[LC-ωPBE-D3(BJ)/SMD//B3LYP-D4] aqueous cleavage of the Si-O bond of Si(OSiH3)(OH)2-OSiH3 (a cluster model of SiO2) by water (helped by acetic acid), 3 further explicit waters, etchant at 1 mol/L, associative path (remark: this method missed its lab check): complexation free energy at 25 °C (reactant complex minus separated reactants) = 13.5 kJ/mol, activation free energy from the separated reactants to the first transition state (Si–O bond formation) at 25 °C = 62.1 kJ/mol, Gibbs free energy of the first intermediate (adduct) relative to the separated reactants at 25 °C = 53.4 kJ/mol, ΔG of the second intermediate vs. separated reactants (adduct, 25 °C) = 77.9 kJ/mol, relative Gibbs energy of intermediate 3 (adduct, 25 °C, separated reactants = 0) = 74.5 kJ/mol, ΔG(separated reactants → product complex) at 25 °C = 31.5 kJ/mol